crystal & symmetry & system & method & result \\
\hline
Mg3 O4 Zn1 & Pmm2 & under biaxial strain of -1.5% in the (010) plane & PBEsol & longest distance from O to its first shell of neighbours 2.140 Å; strain normal to the (010) plane 1.158 % \\
Al2 In1 N3 & P3m1 & - & MACE-MPA-0 (machine-learned potential) & bulk modulus 177 GPa \\
La1 Lu1 Mg1 O4 & I4mm & external pressure of 1.5 GPa & PBE & calculated smallest direct gap 3.054 eV \\
C1 Mo1 N5 Nb5 & P3m1 & external pressure of 8 GPa & r2SCAN & density of states within about 0.4 eV of the Fermi level 0.469 states/eV per atom \\